Simulation summary

Within ωB97M-V/SMD//B3LYP-D4 with no outer waters, the aqueous conversion of [Hf(C2H5O2)(OH)3(H2O)] (distorted octahedral, singlet, ligand bound by 1 alcohol O and 1 alcohol OH, protonated at coordinated alcohol O) to [Hf(C2H6O2)(OH)4(H2O)] (octahedral, singlet, ligand bound by 1 alcohol OH, protonated at alcohol O and coordinated alcohol O) (balanced by liquid water; ligand, in any protonation state: ethylene glycol) (remark: not checked against measurements) is found to have a standard Gibbs energy change at 25 °C of 13.6 kJ/mol.
the aqueous conversion of [MoO2(C3H3O4)(OH)(H2O)] (distorted octahedral, singlet, ligand bound by 2 carboxyl O, protonated at carboxyl O) to [MoO2(C3H3O4)(OH)(H2O)2] (octahedral, singlet, ligand bound by 1 carboxyl O, protonated at carboxyl O) (balanced by liquid water; ligand, in any protonation state: malonate) was studied in r²SCAN-D4/SMD//B3LYP-D4 with no outer waters (remark: not checked against measurements), where its standard Gibbs energy change at 25 °C equals -3.7 kJ/mol.
Within ωB97M-V/SMD//B3LYP-D4 with 12 explicit outer waters and a learned potential's vibrations, the aqueous conversion of [SbCl3(OH)]⁻ (seesaw, singlet) to [SbCl3(OH)(H2O)]⁻ (square pyramidal, singlet) (balanced by liquid water) (remark: not checked against measurements; unsure by about 10 kJ/mol) is found to have a standard Gibbs energy change at 25 °C of 7.0 kJ/mol.
Within LC-ωPBE-D3(BJ)/SMD//B3LYP-D4 with no outer waters, the aqueous conversion of [Zr(NCS)(OH)3(H2O)2] (distorted octahedral, singlet, ligand bound by 1 N) to [Zr(NCS)(OH)3(H2O)3] (capped octahedral, singlet, ligand bound by 1 N) (balanced by liquid water; ligand, in any protonation state: thiocyanate) (remark: not checked against measurements) is found to have a standard Gibbs energy change at 25 °C of 36.3 kJ/mol.